DFT results

Crystal & Symmetry & Case & Theory & Remark & Formation energy [eV] \\
\hline
CaCu$_4$In & F-43m & neutral N interstitial, vs. pure elements, 24 atoms/cell & HSE & doubtful: it includes the strain energy of another functional's geometry & 1.66 \\